TASK on r2SCAN+rVV10 geometries run on zero-bias MIM junction of FE Hf₀.₅Zr₀.₅O₂(001) (Pca2_1) with W(110) on both sides, 8 cation planes thick, ordered alloy, bcc W strained to fit the film, abrupt single-domain model, polarization counted from cubic fluorite, with 1 O added for each outermost cation at its top interface, at the top electrode (remark: the same calculation in r2SCAN+rVV10 missed its lab check; includes any change in the interface's bonding) finished: electron barrier change ΔΦn upon polarization switching (away from the electrode minus toward it) = 0.73 eV
spin-polarized r2SCAN+rVV10 on geometries relaxed without spin run on short-circuited Ti(0001)/wurtzite Zn₀.₆₇Mg₀.₃₃O(0001)/Ti(0001) capacitor, 8 cation layers thick, ordered alloy with zigzag minority-cation chains, hcp Ti strained to match the film, single domain (remark: the same calculation in r2SCAN+rVV10 missed its lab check; an electrode reconstructed; an interface reacted; a band edge is near the Fermi level in r2SCAN+rVV10, so carriers may spill into the film; includes any change in the interface's bonding) finished: electron barrier change ΔΦn upon polarization switching (away from the electrode minus toward it) = -0.27 eV
spin-polarized r2SCAN+rVV10 on geometries relaxed without spin run on a shorted capacitor of tetragonal (P4mm) PbTiO3 (001) on SrO-ended SrRuO3(001) and under Pd(001), 17 cation planes thick, ending in TiO2, cubic perovskite SrRuO3 and fcc Pd strained to fit the film, abrupt single-domain model, at the bottom electrode (remark: the same calculation in r2SCAN+rVV10 missed its lab check; sensitive to spin; a band edge is near the Fermi level in r2SCAN+rVV10, so carriers may spill into the film; carriers spilled into the film in r2SCAN+rVV10, so barriers and fields reflect a pinned band edge, not the interface; includes any change in the interface's bonding) finished: electron barrier change ΔΦn upon polarization switching (away from the electrode minus toward it) = 1.67 eV
PBEsol with a finer k-mesh on r2SCAN+rVV10 geometries run on shorted thin-film capacitor of wurtzite-structured Al₀.₆₇Sc₀.₃₃N(0001) with Ti-terminated TiN(111) as top and bottom electrodes, 8 cation planes thick, ordered alloy with zigzag chains of the rarer cation, rock-salt TiN strained to fit the film, abrupt single-domain model, with Sc in place of all the outermost cations at its top interface, at the bottom electrode (remark: the same calculation in r2SCAN+rVV10 missed its lab check; the electrode is strained by up to 5.6%; carriers spilled into the film in r2SCAN+rVV10, so barriers and fields reflect a pinned band edge, not the interface; includes any change in the interface's bonding) finished: electron barrier change ΔΦn upon polarization switching (away from the electrode minus toward it) = -1.25 eV
r2SCAN+rVV10 run on shorted MIM capacitor with a wurtzite Al₀.₆₇Sc₀.₃₃N(0001) dielectric and Pt(111) electrodes, 8 cation planes thick, ordered alloy with zigzag chains of the rarer cation, fcc Pt strained to fit the film, abrupt single-domain model, with Hf in place of all the outermost cations at its top interface, at the bottom electrode (remark: this method missed its lab check; includes any change in the interface's bonding) finished: electron barrier change ΔΦn upon polarization switching (away from the electrode minus toward it) = -0.35 eV, eff. screening length = -0.015 Å
r2SCAN+rVV10 run on shorted thin-film capacitor of wurtzite-structured ZnO(0001) with V-terminated VN(111) as top and bottom electrodes, single-domain film of 8 cation layers, rocksalt VN strained to the film lattice (remark: this method missed its lab check; an electrode reconstructed; an interface reacted; carriers spilled into the film in r2SCAN+rVV10, so barriers and fields reflect a pinned band edge, not the interface; includes any change in the interface's bonding) finished: electron barrier change ΔΦn upon polarization switching (away from the electrode minus toward it) = -1.27 eV, eff. screening length = -0.061 Å
r2SCAN+rVV10 run on shorted metal-ferroelectric-metal structure of Pca2_1 Hf₀.₅Zr₀.₅O₂(001) with N-terminated TiN(111) as top and bottom electrodes, 8 cation planes thick, ordered alloy, rock-salt TiN strained to fit the film, abrupt single-domain model, polarization counted from cubic fluorite, with 1/2 H added for each outermost cation at its top interface, at the bottom electrode (remark: this method missed its lab check; an electrode reconstructed; includes any change in the interface's bonding) finished: electron barrier change ΔΦn upon polarization switching (away from the electrode minus toward it) = -1.66 eV, eff. screening length = -0.096 Å
PBEsol with a finer k-mesh on r2SCAN+rVV10 geometries run on a shorted capacitor of wurtzite ZnO (0001) between WSi2(110) electrodes, 8 cation planes thick, tetragonal WSi2 strained to fit the film, abrupt single-domain model (remark: the same calculation in r2SCAN+rVV10 missed its lab check; the electrode is strained by up to 5.8%; carriers spilled into the film in r2SCAN+rVV10, so barriers and fields reflect a pinned band edge, not the interface; includes any change in the interface's bonding) finished: electron barrier change ΔΦn upon polarization switching (away from the electrode minus toward it) = -0.91 eV
r2SCAN+rVV10 run on RuAl(110)/FE-Hf₀.₅Zr₀.₅O₂(001) (Pca2_1)/RuAl(110) junction at zero bias (short circuit), 8 cation planes thick, ordered alloy, CsCl-type RuAl strained to fit the film, abrupt single-domain model, polarization counted from cubic fluorite, with 1/2 O removed and 1/2 N added for each outermost cation at its top interface, at the top electrode (remark: this method missed its lab check; includes any change in the interface's bonding) finished: electron barrier change ΔΦn upon polarization switching (away from the electrode minus toward it) = -0.02 eV, eff. screening length = -0.002 Å
RPBE on r2SCAN+rVV10 geometries run on shorted MIM capacitor with a wurtzite Al₀.₈₆B₀.₁₄N(0001) dielectric and Ta(111) electrodes, 8 cation layers, ordered zigzag-chain alloy, bcc Ta electrodes lattice-matched to the film, monodomain (remark: the same calculation in r2SCAN+rVV10 missed its lab check; an electrode reconstructed; an interface reacted; includes any change in the interface's bonding) finished: electron barrier change ΔΦn upon polarization switching (away from the electrode minus toward it) = 0.34 eV
RPBE on r2SCAN+rVV10 geometries run on zero-bias MIM junction of FE Hf₀.₅Zr₀.₅O₂(001) (Pca2_1) with Au(110) on both sides, 8 cation layers, ordered cation arrangement, fcc gold pseudomorphic to the film, single ferroelectric domain, abrupt junctions, P relative to centrosymmetric cubic fluorite (remark: the same calculation in r2SCAN+rVV10 missed its lab check; the electrode is strained by up to 6.0%; an electrode reconstructed; includes any change in the interface's bonding) finished: electron barrier change ΔΦn upon polarization switching (away from the electrode minus toward it) = -0.07 eV
TASK on r2SCAN+rVV10 geometries run on shorted MIM capacitor with a wurtzite AlN(0001) dielectric and Pt(111) electrodes, 8 cation planes thick, fcc Pt strained to fit the film, abrupt single-domain model, with 1 N removed and 1 O added for each outermost cation at its top interface, at the bottom electrode (remark: the same calculation in r2SCAN+rVV10 missed its lab check; an electrode reconstructed; includes any change in the interface's bonding) finished: electron barrier change ΔΦn upon polarization switching (away from the electrode minus toward it) = -0.11 eV
r2SCAN+rVV10 run on shorted capacitor of tetragonal (P4mm) BaTiO3 (001) between Ru(0001) electrodes, 11 cation planes thick, ending in TiO2, hcp Ru strained to fit the film, abrupt single-domain model (remark: this method missed its lab check; carriers spilled into the film in r2SCAN+rVV10, so barriers and fields reflect a pinned band edge, not the interface; includes any change in the interface's bonding) finished: electron barrier change ΔΦn upon polarization switching (away from the electrode minus toward it) = 0.32 eV, eff. screening length = 0.088 Å
PBEsol with a finer k-mesh on r2SCAN+rVV10 geometries run on polar orthorhombic Hf₀.₅Zr₀.₅O₂(111) thin film (space group Pca2_1) with platinum (111) top and bottom electrodes shorted together, 6 cation planes thick, ordered alloy, fcc Pt strained to fit the film, abrupt single-domain model, polarization counted from cubic fluorite, with W in place of all the outermost cations and 1 O added for each outermost cation at its top interface, at the top electrode (remark: the same calculation in r2SCAN+rVV10 missed its lab check; an electrode reconstructed; sensitive to spin; includes any change in the interface's bonding) finished: electron barrier change ΔΦn upon polarization switching (away from the electrode minus toward it) = 0.33 eV
LDA on r2SCAN+rVV10 geometries run on shorted metal-ferroelectric-metal structure of Pca2_1 Hf₀.₅Zr₀.₅O₂(001) with Ta-terminated TaN(111) as top and bottom electrodes, 8 cation planes thick, ordered alloy, rock-salt TaN strained to fit the film, abrupt single-domain model, polarization counted from cubic fluorite, with 1/2 N added for each outermost cation at its top interface, at the top electrode (remark: the same calculation in r2SCAN+rVV10 missed its lab check; an electrode reconstructed; includes any change in the interface's bonding) finished: electron barrier change ΔΦn upon polarization switching (away from the electrode minus toward it) = 0.11 eV
LDA on r2SCAN+rVV10 geometries run on zero-bias MIM junction of FE Hf₀.₅Zr₀.₅O₂(111) (Pca2_1) with Ru(0001) on both sides, 6 cation planes thick, ordered alloy, hcp Ru strained to fit the film, abrupt single-domain model, polarization counted from cubic fluorite, with Zr in place of all the outermost cations at its top interface, at the top electrode (remark: the same calculation in r2SCAN+rVV10 missed its lab check; includes any change in the interface's bonding) finished: electron barrier change ΔΦn upon polarization switching (away from the electrode minus toward it) = -0.24 eV
RPBE on r2SCAN+rVV10 geometries run on a shorted capacitor of wurtzite Al0.67Sc0.33N (0001) between Mo(110) electrodes, 8 cation planes thick, ordered alloy with zigzag chains of the rarer cation, at +2% biaxial strain, bcc Mo strained to fit the film, abrupt single-domain model (remark: the same calculation in r2SCAN+rVV10 missed its lab check; the electrode is strained by up to 5.7%; includes any change in the interface's bonding) finished: electron barrier change ΔΦn upon polarization switching (away from the electrode minus toward it) = -0.23 eV
PBEsol on r2SCAN+rVV10 geometries run on shorted MIM capacitor with a wurtzite Ga₀.₆₇Sc₀.₃₃N(0001) dielectric and Mo(110) electrodes, 8 cation layers, ordered zigzag-chain alloy, bcc Mo electrodes lattice-matched to the film, monodomain (remark: the same calculation in r2SCAN+rVV10 missed its lab check; the electrode is strained by up to 5.2%; an interface reacted; includes any change in the interface's bonding) finished: electron barrier change ΔΦn upon polarization switching (away from the electrode minus toward it) = -0.10 eV
RPBE on r2SCAN+rVV10 geometries run on zero-bias MIM junction of FE HfO₂(001) (Pca2_1) with Ru(0001) on both sides, 8-cation-layer monodomain film, sharp interfaces, hcp Ru electrodes strained to the film lattice, P referenced to cubic fluorite (remark: the same calculation in r2SCAN+rVV10 missed its lab check; the electrode is strained by up to 6.4%; includes any change in the interface's bonding) finished: electron barrier change ΔΦn upon polarization switching (away from the electrode minus toward it) = -0.47 eV
RPBE on r2SCAN+rVV10 geometries run on a shorted capacitor of polar (Pca21) Hf0.5Zr0.5O2 (001) between B-ended TiB2(0001) electrodes, 8 cation planes thick, ordered alloy, AlB2-type TiB2 strained to fit the film, abrupt single-domain model, polarization counted from cubic fluorite (remark: the same calculation in r2SCAN+rVV10 missed its lab check; includes any change in the interface's bonding) finished: electron barrier change ΔΦn upon polarization switching (away from the electrode minus toward it) = -0.98 eV
PBEsol on r2SCAN+rVV10 geometries run on zero-bias MIM junction of FE Hf₀.₅Zr₀.₅O₂(001) (Pca2_1) with Mo(110) on both sides, 8 cation planes thick, ordered alloy, bcc Mo strained to fit the film, abrupt single-domain model, polarization counted from cubic fluorite, with 1/2 O added and 1/2 H added for each outermost cation at its top interface, at the top electrode (remark: the same calculation in r2SCAN+rVV10 missed its lab check; includes any change in the interface's bonding) finished: electron barrier change ΔΦn upon polarization switching (away from the electrode minus toward it) = 0.18 eV
PBEsol with a finer k-mesh on r2SCAN+rVV10 geometries run on shorted MIM capacitor with a wurtzite AlN(0001) dielectric and Ag(001) electrodes, 8 cation planes in the film, lattice mismatch taken up by straining the fcc silver, sharp-interface monodomain model (remark: the same calculation in r2SCAN+rVV10 missed its lab check; the electrode is strained by up to 7.0%; an electrode reconstructed; includes any change in the interface's bonding) finished: electron barrier change ΔΦn upon polarization switching (away from the electrode minus toward it) = 1.40 eV
PBEsol with a finer k-mesh on r2SCAN+rVV10 geometries run on zero-bias MIM junction of FE ZrO₂(001) (Pca2_1) with Au(111) on both sides, 8 cation layers thick, fcc Au strained to match the film, abrupt interfaces, single domain, polarization referenced to cubic fluorite (remark: the same calculation in r2SCAN+rVV10 missed its lab check; an electrode reconstructed; includes any change in the interface's bonding) finished: electron barrier change ΔΦn upon polarization switching (away from the electrode minus toward it) = -0.18 eV
PBEsol with a finer k-mesh on r2SCAN+rVV10 geometries run on shorted metal-ferroelectric-metal structure of Pca2_1 HfO₂(001) with Ti-terminated TiN(111) as top and bottom electrodes, 8 cation planes thick, rock-salt TiN strained to fit the film, abrupt single-domain model, polarization counted from cubic fluorite, with 1/2 O removed and 1/2 F added for each outermost cation at its top interface, at the bottom electrode (remark: the same calculation in r2SCAN+rVV10 missed its lab check; includes any change in the interface's bonding) finished: electron barrier change ΔΦn upon polarization switching (away from the electrode minus toward it) = -0.18 eV
RPBE on r2SCAN+rVV10 geometries run on polar orthorhombic ZrO₂(111) thin film (space group Pca2_1) with chromium (111) top and bottom electrodes shorted together, monodomain film of 6 cation layers, body-centered cubic chromium strained to match it, abrupt interfaces, cubic fluorite as the nonpolar reference (remark: the same calculation in r2SCAN+rVV10 missed its lab check; the electrode is strained by up to 6.5%; an electrode reconstructed; sensitive to spin; includes any change in the interface's bonding) finished: electron barrier change ΔΦn upon polarization switching (away from the electrode minus toward it) = -0.35 eV
RPBE on r2SCAN+rVV10 geometries run on shorted metal-ferroelectric-metal structure of Pca2_1 ZrO₂(001) with Ti-terminated TiN(111) as top and bottom electrodes, thickness: 10 cation planes, electrodes: TiN (B1) strained to the film, model: abrupt single-domain, P reference: cubic fluorite (remark: the same calculation in r2SCAN+rVV10 missed its lab check; a band edge is near the Fermi level in r2SCAN+rVV10, so carriers may spill into the film; electrons in the film probably pin an interface's barrier; includes any change in the interface's bonding) finished: electron barrier change ΔΦn upon polarization switching (away from the electrode minus toward it) = 0.61 eV
PBEsol with a finer k-mesh on r2SCAN+rVV10 geometries run on wurtzite Al₀.₆₇Sc₀.₃₃N(0001) thin film sandwiched between VN(001) electrodes under short-circuit conditions, 8 cation layers, ordered alloy whose minority cations form zigzag chains, rocksalt VN pseudomorphic to the film, single ferroelectric domain, abrupt junctions (remark: the same calculation in r2SCAN+rVV10 missed its lab check; sensitive to spin; includes any change in the interface's bonding) finished: electron barrier change ΔΦn upon polarization switching (away from the electrode minus toward it) = 0.68 eV
LDA on r2SCAN+rVV10 geometries run on zero-bias MIM junction of FE HfO₂(001) (Pca2_1) with Mo(110) on both sides, 8 cation planes thick, bcc Mo strained to fit the film, abrupt single-domain model, polarization counted from cubic fluorite, with 1/2 O removed for each outermost cation at its top interface, at the bottom electrode (remark: the same calculation in r2SCAN+rVV10 missed its lab check; includes any change in the interface's bonding) finished: electron barrier change ΔΦn upon polarization switching (away from the electrode minus toward it) = -0.70 eV
LDA on r2SCAN+rVV10 geometries run on wurtzite Al₀.₈₆Sc₀.₁₄N(0001) thin film sandwiched between WSi₂(110) electrodes under short-circuit conditions, 8 cation planes thick, ordered alloy with zigzag chains of the rarer cation, tetragonal WSi2 strained to fit the film, abrupt single-domain model (remark: the same calculation in r2SCAN+rVV10 missed its lab check; the electrode is strained by up to 7.7%; an electrode reconstructed; includes any change in the interface's bonding) finished: electron barrier change ΔΦn upon polarization switching (away from the electrode minus toward it) = -0.37 eV
LDA on r2SCAN+rVV10 geometries run on wurtzite Ga₀.₆₇Sc₀.₃₃N(0001) thin film sandwiched between CoAl(110) electrodes under short-circuit conditions, abrupt-interface single-domain slab with 8 cation planes, minority cations forming ordered zigzag chains, film lattice imposed in plane on CsCl-type CoAl (remark: the same calculation in r2SCAN+rVV10 missed its lab check; the electrode is strained by up to 6.6%; includes any change in the interface's bonding) finished: electron barrier change ΔΦn upon polarization switching (away from the electrode minus toward it) = -0.67 eV
RPBE on r2SCAN+rVV10 geometries run on a shorted capacitor of wurtzite Ga0.67Sc0.33N (0001) between Ta-ended TaC(111) electrodes, 8 cation planes thick, ordered alloy with zigzag chains of the rarer cation, rock-salt TaC strained to fit the film, abrupt single-domain model (remark: the same calculation in r2SCAN+rVV10 missed its lab check; includes any change in the interface's bonding) finished: electron barrier change ΔΦn upon polarization switching (away from the electrode minus toward it) = 0.77 eV
LDA on r2SCAN+rVV10 geometries run on shorted thin-film capacitor of wurtzite-structured GaN(0001) with V-terminated VN(111) as top and bottom electrodes, single-domain film of 8 cation layers, rocksalt VN strained to the film lattice (remark: the same calculation in r2SCAN+rVV10 missed its lab check; an interface reacted; carriers spilled into the film in r2SCAN+rVV10, so barriers and fields reflect a pinned band edge, not the interface; includes any change in the interface's bonding) finished: electron barrier change ΔΦn upon polarization switching (away from the electrode minus toward it) = -2.01 eV